First-principles data

Q: What does GGA-PBEsol give for a PtZrSi2(100) slab in Pmn21 (8.1 Å film)?
A: The mean distance to the nearest neighbour is 2.526 Å, the distance between the film's outermost nuclei is 6.266 Å and the shortest distance between two atoms is 2.452 Å.